Simulation summary

* SnTaVS6 (Cm), ultrathin sheet, 1-layer slab: HSE06+D3(BJ) magnetic moment 0.22 μB per atom
* Co4Pt2Cu (R-3m), (11-20) face, 3.9 Å thick layer: optB88-vdW magnetic moment 1.16 μB per atom
* CoPt (P4/nmm), (101) surface, 10.0 Å film: HSE06 (remark: doubtful: the cells may be in different spin or electronic states, so their differences needn't come from the stated change) magnetic moment 1.22 μB per atom
* Co2NiAl (I-4m2), (100) surface, 3.6 Å film: PBEsol magnetic moment 0.82 μB per atom